Calculated properties

Mg2TaIn (P4/mmm, No. 123), at the lattice parameters of Mg2HfIn
functional: HSE06
computed E_gap: 0.00 eV

Ca4B2O6BrCl (P3m1, No. 156)
functional: HLE16
hole effective mass m_h* harmonically averaged over directions: 1.685 m0

RuAl5 (P4/mmm, No. 123)
functional: MACE-MPA-0 (machine-learned potential)
Voigt–Reuss–Hill shear modulus: 36.22 GPa
Hill Young's modulus E_H: 96.94 GPa
stiffness matrix element C11: 184.1 GPa
stiffness matrix element C12: 66.26 GPa
stiffness matrix element C13: 82.47 GPa
stiffness matrix element C33: 102.3 GPa

CsMgAgO2 (Cmme, No. 67)
functional: PBEsol
lowest zone-centre optic mode frequency (negative when imaginary): -28.54 cm-1
orientationally averaged electronic relative permittivity ε_r,∞: 4.261
static refractive index n(0) averaged over directions: 2.064

LiPbAs (P4/nmm, No. 129)
functional: mBEEF
atomic volume: 21.6 Å³/atom

Nb4AsP3 (C2, No. 5), -1.5% biaxial strain parallel to (001)
functional: HSE06
density of electronic states g(E) within roughly 0.2 eV on either side of the Fermi level: 0.075 states/eV per atom
energy relative to the unstrained structure: 10.79 meV per atom
direction-averaged in-plane stress σ_ip (positive for tension): -7.466 GPa

Heusler TaCo2Ga, -3.6% biaxial strain in (001), no Poisson relaxation
functional: PBEsol+SOC
net magnetic moment μ: 0.40 μB/atom

AgGa3As2Se2 (P-4m2), +2.4% biaxial strain in the (110) plane
functional: PET-MAD-S 1.6+D3(BJ) (machine-learned potential)
remark: without LO-TO splitting
highest-frequency Γ mode without LO–TO splitting: 271 cm-1